Computed values

Formula & Symmetry & System & Functional & Remark & Result \\
\hline
rhombohedral yttrium oxide fluoride & - & carbon on the fluorine site & r2SCAN & the spin is unsure & local magnetic moment on the C atom in charge state +1, within its PAW sphere 0.73 Bohr magnetons; local magnetic moment on the C atom in charge state -1, within its PAW sphere 0.78 Bohr magnetons; local magnetic moment on the C atom in charge state -2, within its PAW sphere 0.37 Bohr magnetons \\
ZnTe & F-43m & C on Zn's site & r2SCAN+rVV10 & the spin is unsure & local magnetic moment on the C atom in charge state -2, within its PAW sphere 0.79 Bohr magnetons; local magnetic moment on the C atom in charge state -3, within its PAW sphere 0.40 Bohr magnetons \\
YAG (Y3Al5O12) & Ia-3d & interstitial C & r2SCAN & the spin is unsure; a lower state may be missing & local magnetic moment on the C atom in charge state -1, within its PAW sphere 0.30 Bohr magnetons \\
A-lanthanum sesquioxide & - & carbon on the oxygen site, at the 1a Wyckoff position with 6 La + 6 O neighbours, average distance 2.94 Å & r2SCAN & the spin is unsure & local magnetic moment on the C atom in charge state +2, within its PAW sphere 0.64 Bohr magnetons; local magnetic moment on the C atom in charge state 0, within its PAW sphere 0.75 Bohr magnetons; local magnetic moment on the C atom in charge state -1, within its PAW sphere 0.36 Bohr magnetons \\